Calculated properties

Sr2Rh4BiSb3 in C222, neutral vacancy on the Sb sublattice (5-fold site), 30-atom host supercell; r²SCAN+SOC; near-Fermi-level density of states (DOS, window half-width ≈ 0.4 eV): 0.572 states/eV per atom
CsRb3Pt2Bi4 in Amm2; r2SCAN meta-GGA; ΔEf: -0.47 eV per atom